First-principles data

## clean W(100) surface, one impact of a neutral 25 eV He atom, incident along the normal, on a line that passes 0.42 Å from W at the top and 1.76 Å from W 1.5 Å below the top, slab at 0 K, at the moment of the greatest force on the projectile
r2SCAN results
remark: not checked against measurements; one trajectory, not a mean
E_pot − E_pot(slab at rest, projectile at ∞): 21.18 eV

## clean (100) surface of silicon with buckled dimers in a p(2×2) arrangement, one impact of a neutral 5 eV Cl atom, incident along the normal, on a line that passes 1.79 Å from Si at the top and 0.84 Å from Si 1.4 Å below the top, slab at 0 K, at the moment of the greatest force on the projectile
r2SCAN+rVV10 on r2SCAN geometries results
remark: not checked against measurements; one trajectory, not a mean
E_pot − E_pot(slab at rest, projectile at ∞): -0.39 eV

## fluorinated monoclinic HfO2(-111), with 18.3 F per nm², one impact of a neutral 50 eV Ar atom, incident along the normal, on a line that passes 1.14 Å from F 1.0 Å above the top and 1.30 Å from Hf 0.5 Å below the top, slab at 0 K, at the moment of the greatest force on the projectile
r2SCAN results
remark: not checked against measurements; one trajectory, not a mean
E_pot − E_pot(slab at rest, projectile at ∞): 21.88 eV

## clean Pt(111) surface, one impact of a neutral 14.3 eV Xe atom, projectile launched 45° from the normal, aimed to miss one top-layer platinum atom by 1.72 Å and another by 1.99 Å, 0 K substrate, taken when the projectile feels the strongest force
RPBE on r2SCAN geometries results
remark: not checked against measurements; one trajectory, not a mean
E_pot − E_pot(slab at rest, projectile at ∞): 4.57 eV

## graphite(0001), one impact of a neutral 5 eV Ar atom, incident at 45° from the normal, on a line that passes 1.42 Å from C at the top and 0.43 Å from C at the top, slab at 0 K, at the moment of the greatest force on the projectile
r2SCAN+rVV10 on r2SCAN geometries results
remark: not checked against measurements; one trajectory, not a mean
E_pot − E_pot(slab at rest, projectile at ∞): 1.61 eV